DFT results

Crystal; Symmetry; System; Method; RMS displacement of Sr along one axis at 298 K (r2SCAN) [Å]
BaSrBr4; Pmc2_1, No. 26; element: Sr; r2SCAN+rVV10, harmonic; 0.148
K2SrZnBi2; R-3m, No. 166; element: Sr; r2SCAN, harmonic; 0.156